Simulation summary

BaSrMg6Ag4 (Pmmm), 1 + 1 superlattice; v2-sregTM; near-Fermi-level density of states (DOS, window half-width ≈ 0.4 eV) 0.556 states/eV per atom
monoclinic ZrSnS4 (No. 12); BEEF-vdW (remark: doubtful: it includes the strain energy of another functional's geometry); formation enthalpy -1.0 eV/atom
hexagonal Ni3Cd (No. 194); HSE03; near-Fermi-level density of states (DOS, window half-width ≈ 0.4 eV) 0.498 states/eV per atom; electron spin polarization in an energy window around EF -45.60 %; largest local magnetic moment (spin contribution) 0.787 Bohr magnetons
trigonal GaInSeS (No. 156); DFT-LDA; theoretical Eg 0.6 eV